{"compound": "bilayer of GaSe-type Ga2SSe (S-Ga-Ga-Se from the bottom) in AbbA AccA stacking", "system": "sites lettered from the bottom, anions in capitals", "method": "optB86b-vdW", "remark": "not checked against measurements", "electrostatic potential offset between vacuum plateaus (top minus bottom) [mV]": 531.8}
{"compound": "reaction Zr(CH3)2Cp2* → Zr(CH2)(CH3)Cp2* + H* on Si-terminated ZrSi2(021) (axes c < a < b)", "method": "harmonic transition-state theory on rev-vdW-DF2", "remark": "this method missed its lab check on barriers", "log10(kf/s⁻¹) at 200 °C": 7.2, "log10(kf/s⁻¹) at 300 °C": 8.1, "log10(kf/s⁻¹) at 400 °C": 8.7, "log10 of the site-normalized backward rate constant in s⁻¹ at unit coverages, 300 °C": -0.8, "reactive sticking coefficient at 300 °C (log10)": -0.4}
{"compound": "additional gallium atom in the amorphous Zn2SiO4 matrix", "system": "Fermi level at mid-gap", "method": "HSE06 on r2SCAN geometries", "remark": "not checked against measurements; a learned potential made the glass", "charge state with the lowest formation energy [e]": 3}
{"compound": "amorphous In-Ga-Zn oxide (In:Ga:Zn = 2:1:1)", "system": "O atom (bonded to 3 In and 1 Ga; 3.77 Å from the defect) at an O vacancy holding two H (charge 0; as two H on metals; the missing O was bonded to 3 In; nearest metals In at 1.9 Å, In at 2.1 Å, In at 2.3 Å, In at 3.1 Å and Ga at 3.4 Å)", "method": "DFT (r2SCAN)", "remark": "such values missed their lab check; a learned potential made the glass", "nuclear quadrupole coupling constant C_Q of ¹⁷O [MHz]": 1.72, "ηQ": 0.01}
{"compound": "V_O near the a-HfO2/a-SiO2 interface", "system": "2.9 Å into the amorphous HfO2 from interface 2, total charge +1, reaction: H in the O vacancy → the vacancy + H on a nearby anion", "method": "DFT (r2SCAN)", "remark": "one path at one site in one model; the products have a lower arrangement; only H's modes are counted, with one too many at the saddle; not checked against measurements", "forward-barrier shift from zero-point motion with hydrogen [eV]": 0.021, "forward-barrier shift from zero-point motion with deuterium [eV]": 0.015, "ZPE correction to the reverse activation energy (H) [eV]": -0.089, "zero-point energy correction to the reverse barrier for deuterium [eV]": -0.063, "ZPE(final state) − ZPE(initial state), H isotope [eV]": 0.110, "ZPE correction to the reaction energy (D) [eV]": 0.078}
{"compound": "4H-SiC", "space_group": "P63mc", "system": "Au on Si's site, 4H polytype, charge 0, spin 3/2, on the hexagonal site of Si, about C3v symmetry, nucleus: C with 4 Si at 1.87 to 1.89 Å, 4.8 Å from the atom with the most spin, mean of 3 alike", "method": "hybrid DFT (HSE06)", "¹³C isotropic hyperfine parameter a_iso [MHz]": 4.00, "¹³C anisotropic hyperfine parameter b (A∥ = a + 2b) [MHz]": 1.00, "site spin magnetisation (Voronoi-cell integration) [electrons]": 0.026, "s contribution to the site's PAW-sphere spin magnetisation [electrons]": 0.002, "Np↑ − Np↓ in the atom's PAW sphere [electrons]": 0.014}
{"compound": "RuSi", "space_group": "Pm-3m", "system": "randomly placed C atoms on Ru sites, 6.1 per 100 lattice sites, or 12% of the Ru sites", "method": "DFT-PBEsol", "remark": "the lattice partly rebuilt itself on relaxing", "r.m.s. atomic displacement √⟨u²⟩ relative to the lattice sites [Å]": 0.46, "max. principal strain vs. ideal crystal of equal volume, any cell, ±2 % points [%]": 0.9}
{"compound": "free-standing 6-cation-layer (100) slab of body-centred tetragonal P42/mnm AlN", "system": "indexed on a 5.3 × 5.3 × 3.1 Å cell, 2×1 cell, with 3 H2O taken up on each face per 33 Å² cell", "method": "r2SCAN+rVV10", "remark": "this method missed its lab check", "γ_surf (mean of both faces, relative to the crystal and free H2O at 0 K) [J/m2]": -1.87, "[E(slab + n H2O) − E(bare slab) − n E(H2O)]/n [eV]": -2.587}
{"compound": "SiHCl3 on the Ni-terminated (100) surface of δ-Ni2Si (axes b < a < c) bearing 5.7 Cl atoms per nm²", "system": "1.05 nm² cell", "method": "rev-vdW-DF2", "minimum bond length from adsorbed-species silicon to surface nickel [Å]": 2.22, "minimum bond length from adsorbed-species hydrogen to surface nickel [Å]": 1.51, "minimum bond length from adsorbed-species chlorine to surface nickel [Å]": 2.42, "longest intra-adsorbate Cl-Si bond length [Å]": 2.14, "Si–H bond distance in the adsorbate [Å]": 1.89}
{"compound": "elementary step NH3* → NH2* + H* on Rh(211) precovered with 1.7 cyclopentadienyl groups per nm²", "system": "1.78 nm² cell", "method": "rev-vdW-DF2", "remark": "not checked against measurements; the search may have missed a lower arrangement of the layer", "reaction energy for separately adsorbed reactants and products [eV]": -0.50}
{"compound": "heavily silicon-doped AlAs (F-43m, 1.4×10²¹ dopant atoms/cm³ on 6.25% of the arsenic sites)", "system": "periodic array of neutral dopants, at the undoped r2SCAN lattice, no spin-orbit coupling", "method": "LAK on r2SCAN geometries", "remark": "not checked against measurements", "scattering potential of the dopant for valence band holes (product of cell volume and r.m.s. matrix element, wave vector change 0.78 Å⁻¹, 0.18 eV from the band edge) [eV Å³]": 120}
{"compound": "bond-switch-generated a-SiO2 of normal density", "system": "one Cl2 molecule", "method": "r2SCAN on r2SCAN+rVV10 geometries", "remark": "not checked against measurements; the glass is a bond-switching model", "5-cell median of the bottleneck energy on the easiest permeation path through the glass, relative to the permeant in vacuum [eV]": 2.00, "median diffusion barrier over 5 cells (highest point on the lowest-barrier path through the glass, relative to the lowest-energy site) [eV]": 1.97}
{"compound": "amorphous indium gallium zinc oxide with an atomic ratio of In:Ga:Zn = 2:1:3", "system": "O atom (bonded to 1 In and 3 Zn; 3.21 Å from the defect) at an O vacancy (charge 0; the missing O was bonded to 1 In and 3 Zn; nearest metals In at 1.4 Å, Zn at 1.9 Å, Zn at 2.0 Å, Zn at 2.2 Å and Zn at 3.2 Å)", "method": "HSE06 on r2SCAN geometries", "remark": "such values missed their lab check; a learned potential made the glass", "nuclear quadrupole coupling constant C_Q of ¹⁷O [MHz]": 2.84}
{"compound": "dissociative (e,2e) reaction of gas-phase MgH(NiPr2) leading to neutral MgH and structurally rearranged NiPr2⁺", "method": "PBE0-D3(BJ)//ωB97X-D3(BJ)", "remark": "not checked against measurements", "thermochemical threshold at 0 K [eV]": 7.54}
{"compound": "hexagonal lanthanum oxide", "system": "Si_La-V_O, charge +3, at a 4-fold site of O, 6-fold site of O and a 4-fold site of O, C1 symmetry, local vibrational mode: the 4th highest of 4", "method": "DFT (r2SCAN)", "remark": "its lab check passed, but had no case like this", "harmonic vibrational wavenumber [1/cm]": 766, "harmonic frequency with the defect's ²⁸Si replaced by ³⁰Si [1/cm]": 758}
{"compound": "amorphous indium gallium zinc oxide with an atomic ratio of In:Ga:Zn = 2:3:1", "system": "O atom (bonded to 2 In and 2 Ga; to 1 In and 2 Ga without the defect; 2.42 Å from the defect) at interstitial H (charge -1; as H on metal; nearest metals Ga at 1.9 Å, Ga at 2.0 Å, In at 2.0 Å, Zn at 2.6 Å and In at 3.3 Å)", "method": "DFT (r2SCAN)", "remark": "not checked against measurements; a learned potential made the glass; usually not the lowest form at this charge; without the cell's charged background, about 0.2 eV higher per unit of positive charge; with the core hole its sign may differ", "initial-state O 1s core-level shift (CLS) from the mean O binding energy in the defect-free film [eV]": 0.08, "change in the atom's initial-state O 1s binding energy on introducing the defect [eV]": -0.19}
{"compound": "bixbyite indium oxide", "space_group": "No. 206", "system": "Mn_In center, on the In site with 6 O neighbours at a mean 2.18 Å, net spin 3 μB at charge +1 and 4 μB at charge 0, in a metastable form at charge 0", "method": "hybrid DFT (HSE06)", "remark": "the host also self-traps holes; such values missed their lab check", "0 K emission peak width (FWHM) for capture of a VBM hole by the 0 charge state [eV]": 0.49}
{"compound": "perfect crystal of hcp Ru", "system": "pulled normal to (10-11) at 0 K with the lateral lattice held and no shear, in its smallest cell, which allows no slip", "method": "DFT-PBEsol", "remark": "not checked against measurements", "ideal tensile strength σ_max (peak normal stress) [GPa]": 49.9}
{"compound": "non-polar orthorhombic (Pbcn) HfO2 with Y on 6.25% of the cation sites and compensating vacancies on 1.56% of the O sites, with the dopants filling adjacent cation planes in turn, normal to the polar phase's c axis", "system": "stress-free, Hf30Y2O63 cell", "method": "r2SCAN+rVV10", "shortest pseudocubic lattice parameter [Å]": 4.958, "intermediate axis length of the pseudocubic unit cell [Å]": 5.197, "largest of the three pseudocubic cell lengths [Å]": 5.648}
{"compound": "a-GaZnO (Ga:Zn = 2:1)", "system": "O atom (bonded to 2 Ga and 1 Zn; 3.35 Å from the defect) at an O vacancy holding one H (charge -1; as H on metal; the missing O was bonded to 3 Ga; nearest metals Ga at 1.6 Å, Ga at 1.7 Å, Ga at 2.2 Å, Zn at 3.3 Å and Ga at 3.5 Å)", "method": "LAK on r2SCAN geometries", "remark": "such values missed their lab check; a learned potential made the glass; metals trap two of the electrons", "nuclear quadrupole coupling constant C_Q of ¹⁷O [MHz]": 5.13}
{"compound": "HCl-mediated splitting of the Ti–O bond in the Ti(OSiH3)2(OH)-OSiH3 cluster model of titanium silicate in aqueous media", "system": "3 further explicit waters, etchant at 1 mol/L, its parts already together, a path on which the metal first binds the new group", "method": "PBE0-D3(BJ)/SMD//B3LYP-D4", "remark": "this method missed its lab check; includes the metal's uptake of water; the metal may hold too few waters; forms with a further bridge, which can be much lower, were left out", "complexation free energy at 25 °C (reactant complex minus separated reactants) [kJ/mol]": -11.7, "G_rel of the 1st TS (forming Ti–Cl bond, 25 °C, zero at separated reactants) [kJ/mol]": 36.5, "free energy at 25 °C of the intermediate with the bond unbroken and a new non-aqua ligand on the metal centre, relative to the isolated reactants [kJ/mol]": 14.6, "relative free energy of TS2 at 25 °C (Ti-O cleavage, separated reactants taken as zero) [kJ/mol]": 36.7, "G(product complex) − G(separated reactants) at 25 °C [kJ/mol]": 18.2}
{"compound": "amorphous indium gallium zinc oxide with an atomic ratio of In:Ga:Zn = 1:3:2", "system": "O atom (bonded to 2 Ga and 2 Zn; 3.65 Å from the defect) at an O vacancy (charge +2; the missing O was bonded to 2 Ga and 1 Zn; nearest metals Ga at 1.9 Å, Zn at 2.6 Å, Ga at 2.6 Å, Ga at 3.3 Å and Zn at 3.4 Å)", "method": "DFT (r2SCAN)", "remark": "not checked against measurements; a learned potential made the glass; without the cell's charged background, about 0.2 eV higher per unit of positive charge; with the core hole its sign may differ", "initial-state O 1s core-level shift (CLS) from the mean O binding energy in the defect-free film [eV]": -0.01, "change in the atom's initial-state O 1s binding energy on introducing the defect [eV]": -0.28}
{"compound": "aqueous cleavage of the Si-O bond of SiF-O at a corner of the cube Si8O12, whose other corners bear H (a cluster model of SiO2) by F⁻", "system": "3 further explicit waters, etchant at 1 mol/L, associative path", "method": "B3LYP-D4/C-PCM", "remark": "this method missed its lab check", "increase in Gibbs energy at 25 °C across the pair of points setting the barrier in ωB97M-V [kJ/mol]": 71.7}
{"compound": "bare Al(111)", "system": "band of the antisymmetric C-H stretch of CH3 bonded to N (mixed with the symmetric C-H stretch of CH3 bonded to N; the lower in wavenumber of 2 such; 6 modes per cell) at the reacting site after the step Hf(NMe2)4 → Hf(NMe2)3* + NMe2*, 1.1 nm² cell", "method": "rev-vdW-DF2", "remark": "not checked against measurements; the product may have lower forms", "IR intensity per cell from the dynamic dipole normal to the surface [km/mol]": 32}